Computed values

formula  space group  functional  result
Li<sub>2</sub>RhAs  F-43m  r2SCAN  width of the hyperbolic range of photon energy 0.00 eV; chroma C* 7; lightness L* 77; redness a* -6; yellowness b* -1; least plasma energy over polarisations 6.35 eV
Ac<sub>2</sub>NiPo<sub>6</sub>  Amm2  r2SCAN+rVV10  width of the hyperbolic range of photon energy 1.69 eV; chroma C* 15; lightness L* 71; redness a* 14; yellowness b* 4; least plasma energy over polarisations 0.55 eV
BaIn<sub>2</sub>Sb<sub>2</sub>  P6<sub>3</sub>/mmc  r2SCAN+rVV10  width of the hyperbolic range of photon energy 0.00 eV; chroma C* 6; lightness L* 74; redness a* 0.00; yellowness b* -6; share of sunlight that a flat surface absorbs 57 %
ThCo<sub>2</sub>Si<sub>2</sub>  I4/mmm  r2SCAN+rVV10  width of the hyperbolic range of photon energy 0.00 eV; chroma C* 2; lightness L* 70; redness a* -1; yellowness b* -1; least plasma energy over polarisations 3.82 eV